Computed values

With r²SCAN, we obtain for SrCa2Mg (P4mm) (remark: metallic, and in good metals electrons carry most of the heat) a B/G ratio of 1.84, a P-wave velocity V_P of 4.07 km/s, a shear sound velocity of 2.29 km/s, a Debye-averaged speed of sound of 2.55 km/s, a Debye characteristic temperature of 221 K and a minimum lattice thermal conductivity κ_min of 0.41 W/m-K.